Computed values

| crystal | space group | system | method | remark | result |
|---|---|---|---|---|---|
| Mo(110)/w-Al₀.₆₇Sc₀.₃₃N(0001)/Mo(110) capacitor in short circuit | - | 8 cation planes thick, ordered alloy with zigzag chains of the rarer cation, bcc Mo strained to fit the film, single domain, with Ti in place of the metal of the electrode's first plane at its top interface, polarized toward the top interface | TASK on r2SCAN+rVV10 geometries | not checked against measurements; an interface reacted | electric field in the film perpendicular to the interfaces (positive in the polarisation direction) -1.5 MV/cm |
| reaction ScI3* + Si* → ScI2* + SiI* on Sc/Si-terminated ScSi(010) (axes c < a < b) | - | - | RPBE//rev-vdW-DF2 | this method puts whole depositions too far uphill | Δ_rE for separately adsorbed species 1.44 eV |
| monoclinic HfO₂ | - | zirconium incorporated on the hafnium sublattice neighboring interstitial nitrogen, charge 0, spin 1/2, about C1 symmetry, nucleus: O with 1 Zr at 2.05 Å and 2 Hf at 2.06 to 2.10 Å, 3.67 Å from the atom with the most spin | HSE06 | this charge is never the stable one | oxygen-17 hyperfine interaction tensor eigenvalue closest to zero -0.81 MHz; ¹⁷O A-tensor eigenvalue of intermediate magnitude -0.92 MHz; largest-magnitude principal value of the ¹⁷O hyperfine tensor -5.63 MHz; core contribution to the ¹⁷O Fermi contact term 1.11 MHz |
| Ag | Fm3̄m | interstitial carbon, most favorable position, C 6-fold coordinated by Ag | r2SCAN | - | partial charge on carbon from Bader analysis -0.69 e; C Bader volume 9.2 Å3 |
| SiHI₃(ads) on CoSi₂(110) with Co/Si termination | - | - | r2SCAN+rVV10//rev-vdW-DF2 | the same calculation in rev-vdW-DF2 missed its lab check on binding energies; some starts fell apart, so it may be short-lived | harmonic free energy of adsorption at 10 Pa and 200 °C 0.15 eV; harmonic free energy of adsorption at 10 Pa and 300 °C 0.42 eV; harmonic free energy of adsorption at 10 Pa and 400 °C 0.69 eV |
| O vacancy decorated with 2 H atoms in the interfacial region of orthorhombic HfO₂(100) on amorphous SiO₂ | - | at a depth of 0.7 Å in orthorhombic HfO₂, measured from interface 1 | r2SCAN | one site in one model; not checked against measurements | binding energy (positive if bound) relative to 2 separate atoms of interstitial H 6.1 Å into the orthorhombic HfO2 (Fermi level at the CBM of orthorhombic HfO2) 0.39 eV |
| (Y,V)-codoped HfO₂ in the non-polar Pbcn phase, with Y on 9.38% and V on 9.38% of cation sites | - | zero external stress, random alloy modelled by one Hf₂₆Y₃V₃O₆₄ SQS | r2SCAN+rVV10 | - | effective coordination of O atoms 2.7; mean bond length of oxygen atoms 2.041 Å |
| Ga-Zn-O in the amorphous phase (Ga:Zn at. ratio 5:1) | - | O atom (of a hydroxyl; neighbours Ga at 1.89 Å (which has 5 O), Ga at 1.89 Å (4 O); H at 1.001 Å; 1.0 Å from the defect) at interstitial H (charge -1; as a hydroxyl; nearest metals Ga at 2.4 Å, Ga at 2.5 Å, Ga at 2.5 Å, Ga at 2.6 Å and Zn at 2.6 Å) | LAK ΔSCF on r2SCAN geometries | a learned potential made the glass; metals trap two of the electrons; includes a lasting rearrangement of the glass; without the cell's charged background, about 0.2 eV higher per unit of positive charge | core-electron binding energy shift ΔCEBE of O 1s from the O mean in the defect-free film 1.37 eV |
| zincite (ZnO) | - | ruthenium incorporated on the zinc sublattice, μ_tot(q = +1) = 5 μB, μ_tot(q = 0) = 4 μB | HISS | such values missed their lab check | E_rel (q = +1, from the q = 0 geometry) 0.90 eV; electron–phonon coupling strength (Huang–Rhys factor) in charge state +1, from the geometry of charge state 0 15; effective phonon energy ħΩ in charge state +1, along the +1/0 configuration coordinate 55 meV; E_rel (q = 0, from the q = +1 geometry) 0.90 eV; electron–phonon coupling strength (Huang–Rhys factor) in charge state 0, from the geometry of charge state +1 16; effective phonon energy ħΩ in charge state 0, along the +1/0 configuration coordinate 51 meV |
| zinc-blende ZnSe | F4̄3m | hydrogen incorporated on the selenium sublattice, RTA at 300 K, 1×10²⁰ cm⁻³ defects in the +1 charge state, H displaced from the lattice site on relaxation, without phonon–carrier scattering | PBEsol (partly with r2SCAN force constants) + T-matrix and Boltzmann transport | the same calculation in r2SCAN missed its lab check on dopants that give free carriers; the defect's scattering is probably a little low | phonon frequency f_50 at 50% of the accumulated κ_ph 0.97 THz; phonon MFP Λ at κ_cum/κ_L = 50% 130 nm |
| N on Si's site near the interface of pseudomorphic Si0.75Ge0.25 on Si(001) | - | 7.2 Å into the Si from interface 1, at a site bonded to 4 Si | HISS | one site in one model; the same calculation in HSE06 missed its lab check | U_eff (q = 0) 0.71 eV |
| Zr(MeCp)2(CH3) adsorbed on Si-terminated ZrSi2(021) (axes c < a < b) | - | - | RPBE//rev-vdW-DF2 | the same calculation in rev-vdW-DF2 missed its lab check | formation energy, ΔE_form, using solid Zr, CH₄ gas and H₂ gas as references 13.50 eV |
| hydrogen loss from adsorbed cyclo[CH₂CHCHCH₂CHCHCHCH] forming cyclo[CCH₂CHCHCHCHCH₂CH]* and H* on Al/Cu-terminated θ-CuAl₂(101) | - | - | harmonic transition-state theory on r2SCAN+rVV10//rev-vdW-DF2 | the same calculation in rev-vdW-DF2 missed its lab check on barriers | log10 of the reaction probability per incident gas molecule at 300 °C -3.3 |
| TaC | Fm3̄m | free-standing wire, 0.43 nm across and running along [111],, 10-atom Ta₅C₅ repeat unit, axial transport at 300 K | r2SCAN | not checked against measurements; partly reconstructed from the ideal cut; magnetic here, unlike the bulk, perhaps spuriously; another spin state competes; a lower magnetic state may have been missed | ballistic conductance 1.00 G₀; G_ballistic/A 0.538 ×10¹⁵ S/m²; ballistic conductance per unit area normalised by its bulk value 0.473; (σ/τ)/(σ/τ)_bulk at equal constant τ 0.297; percentage of ballistic conductance from the spin channel that dominates transport 50 % |
| low-density non-crystalline InGaZnO₄ (mass density 5.53 g/cm³) | - | O atom (bonded to 2 In and 2 Zn; 3.28 Å from the defect) at an O vacancy with one H 3.2 Å away (charge -1; as H on metal; the missing O was bonded to 3 In and 1 Ga; the metals nearest to the vacant site are Zn at 1.4 Å, In at 1.8 Å, In at 2.3 Å, Ga at 3.0 Å and Ga at 3.5 Å) | r2SCAN | not checked against measurements; a learned potential made the glass; metals trap two of the electrons, and in HSE06 such forms are almost never as stable as charge +1; includes a lasting rearrangement of the glass; without the cell's charged background, about 0.2 eV higher per unit of positive charge; with the core hole its sign may differ | initial-state O 1s core-level shift (CLS) from the mean O binding energy in the defect-free film -0.54 eV; initial-state oxygen 1s core-electron binding energy minus that of the same atom without the defect -0.19 eV |
| gaseous K4(OSiMe3)4 in the saturated vapor over solid K4(OSiMe3)4 | - | crystal of discrete molecules packed in F4̄3c, 2 f.u. in the primitive cell | r2SCAN-D4//rev-vdW-DF2 | the same calculation in rev-vdW-DF2 missed its lab check on differences between like compounds; melting and decomposition are ignored; this method overstates metal-organics' vapor pressures, on average over tenfold | vapour-phase mole fraction at the temperature where the vapour pressure reaches 1 Torr 1 |